| Formula | Symmetry | Case | Method | Remark | Result |
|---|---|---|---|---|---|
| cubic CuMn2Se4 | Fd-3m | neutral manganese antisite on the copper site, 28-site supercell, all Δμ = 0 relative to the elemental phases | GAM | doubtful: it includes the strain energy of another functional's geometry | ΔEf -0.58 eV |
| tetragonal Ba2MgF6 | I4/mmm | (100) surface, 6.0 Å thin film | HSE12s+SOC | - | CBM depth below vacuum 1.39 eV |
| hexagonal In2SeS | P-6m2 | phosphorus on the selenium site, doped with 12.5% phosphorus | HSE06 | doubtful: the k-mesh, or the interpolation on it, may be too coarse | calculated energy separation between the highest filled and lowest empty states 0.000 eV; total spin magnetic moment of the cell 0.998 μ_B |
| hexagonal Ti3Ir2Zn3 | P-62m | neutral zinc antisite on the titanium site, 24-site supercell, all Δμ = 0 relative to the elemental phases | r2SCAN | - | ΔEf 1.21 eV |
| tetragonal Pt2NiPd5Ge4Si4 | I4mm | - | PBEsol | - | heat of formation -0.51 eV atom⁻¹ |
| CdCl2-type CoCl2 | R-3m | sheet, 3 layers | HSE06 | - | ionisation energy 8.13 eV |
| orthorhombic MgCd2S3 | Cmc21 | - | PET-OMAD-S+D3(BJ) (machine-learned potential) | - | heat of formation -0.94 eV atom⁻¹ |
| LiScF4 | I41/a | (001) surface, 7.5 Å film | r2SCAN | - | ionisation energy 9.68 eV |
| orthorhombic Ba2Ga3Sn | Pmm2 | neutral tin antisite on the gallium site (next to 2 Ga and 1 Sn), 24-site supercell | PBEsol | - | mean density of states in a window of roughly ±0.4 eV centred on EF 0.478 states/eV per atom |
| monoclinic AgInSO | P2/m | - | HSE06 | - | volume 17.8 A^3/atom |
| hexagonal Ga4SeS3 | P-6m2 | zinc on the gallium site (site 4 of 4), 1 out of 24 | r2SCAN+D3(BJ) | - | lattice parameter a 3.635 Å; cell parameter along the c axis 30.94 Å; doped-site bond distance d_avg, averaged over the 4 nearest neighbours 2.353 Å; atomic volume change ΔΩ/Ω0 -0.748 % |
| UCdO4 | Cmmm | (010) surface, 14.1 Å film | CHGNet 0.3.0+D3(BJ) (machine-learned potential) | - | E_surf 0.42 J/m2 |
| triclinic W4Ni3 | P1 | titanium on the tungsten site (site 2 of 4), 1 out of 16 | r2SCAN | - | mean density of states in a window of roughly ±0.4 eV centred on EF 0.887 states/eV per atom |
| monoclinic ScCr2Te4 | C2/m | (001) surface, 6.1 Å thin film | PBEsol+DMFT | - | calculated energy band gap 0.00 eV |
| monoclinic HfS3 | P21/m | tellurium on the hafnium site, doped with 12.5% tellurium | HSE06+D3 | - | lattice parameter a 5.103 Å; lattice parameter b 3.630 Å; cell parameter along the c axis 9.168 Å; atomic volume change ΔΩ/Ω0 2.624 % |
| TaSe2 | - | ultrathin sheet | r2SCAN | - | lattice parameter a 3.468 Å; vertical distance between the top and bottom atoms 3.316 Å |